First-principles data

We ran DFT-PBE on hexagonal CsCuBr₃ [P6₃/mmc] and found that its ΔE_f is -0.99 eV/atom.

When monoclinic HfSiC₂ [Pm] is calculated with PET-MAD-S 1.6 (machine-learned potential), the ΔE_f is -0.29 eV/atom.

We ran MACE-MPA-0 (machine-learned potential) on tetragonal ordered In₀.₅Ga₀.₅S [P4/mmm] and found that its ΔE_f is -0.39 eV/atom.

When cubic YRuBi [F4̄3m] is calculated with DFT-PBE, the ΔE_f is -0.28 eV/atom.

We ran DFT-PBEsol on cubic MnSi [F4̄3m] and found that its ΔE_f is 0.84 eV/atom. When MnSi (P213) is measured, the formation enthalpy is -0.314 eV/atom (298 K).

We ran PBE+D3(BJ) on trigonal LaLuO₃ [P3m1] (remark: doubtful: it includes the strain energy of another functional's geometry) and found that its ΔE_f is -3.43 eV/atom.

We ran DFT-PBEsol on trigonal Hg₂AsI [P3m1] and found that its ΔE_f is -0.06 eV/atom.

When trigonal ordered In₀.₅Ga₀.₅Sb [P3m1] is calculated with DFT (LDA), the ΔE_f is -0.09 eV/atom.